First-principles data

Q: What does HSE06 on r²SCAN geometries give for an O atom (neighbours Ga at 1.84 Å (which has 4 O), Ga at 1.92 Å (4 O), In at 2.24 Å (5 O), In at 2.46 Å (6 O); 3.13 Å from the defect) at an O vacancy (charge +2; the missing O was bonded to 1 In, 1 Ga and 1 Zn; nearest metals Zn at 1.7 Å, In at 2.1 Å, Ga at 2.9 Å, Zn at 3.2 Å and Zn at 3.5 Å) in InGaZnO4 quenched into the amorphous state at 270 K ps⁻¹ (remark: such values missed their lab check; a learned potential made the glass; includes a lasting rearrangement of the glass)?
A: The ¹⁷O C_Q is -3.34 MHz and the quadrupolar asymmetry is 0.49.